Calculated properties

When a C atom (bonded to H, O and C, and to Ru of the surface) of intact adsorbed butanal on Ru(0001)-p(2×2)-O (θ = 1/4, hcp sites) (at a coverage of 0.99/nm²) is calculated with r2SCAN+rVV10, the bonded C–H distance is 1.10 Å, the bonded C–O distance is 1.40 Å, the r(C-C) is 1.52 Å, the C(adsorbate)-Ru(surface) bond distance is 2.14 Å and the height relative to the topmost heavy atom of the surface before adsorption is 0.9 Å.

We ran r2SCAN+rVV10 on a C atom (in C6H16HfN2; bonded to 2 H, N and C; one of 2 alike) of the adsorbed product of the step O-H* + O-Hf(NEtMe)3* → (O)2Hf(NEtMe)2* + HNEtMe (earlier: Hf(NEtMe)4 binds at O-H and loses NEtMe as HNEtMe) on α-cristobalite SiO2(101) with 4.9 single silanols per nm² (coverage 0.61 per nm²) (remark: the product may have lower forms) and found that its bonded C–H distance is 1.10 Å, its bonded C–N distance is 1.45 Å, its r(C-C) is 1.52 Å and its height relative to the topmost heavy atom of the surface before adsorption is 3.0 Å.

We ran r2SCAN+rVV10 on a C atom (bonded to H, O and C) of intact adsorbed benzaldehyde on am-Al2O3 with a surface OH concentration of 7.2 per nm² (at a coverage of 0.90/nm²) (remark: one small patch, and a learned potential made the glass; the surface is metastable, as it has a lower form) and found that its bonded C–H distance is 1.10 Å, its bonded C–O distance is 1.24 Å, its r(C-C) is 1.44 Å and its height relative to the topmost heavy atom of the surface before adsorption is 0.1 Å.

We ran r2SCAN+rVV10 on a C atom (in C3H9Si; bonded to 3 H and Si; one of 3 alike) of reacted SiMe3(NHSiMe3) (split into C3H9Si (on Si) and C3H10NSi (on Si)) on clean (100) surface of silicon with p(2×2) ordering of buckled dimers (at a coverage of 0.85/nm²) (remark: other products may be lower) and found that its bonded C–H distance is 1.09 Å, its bonded C–Si distance is 1.88 Å and its height relative to the topmost heavy atom of the surface before adsorption is 3.0 Å.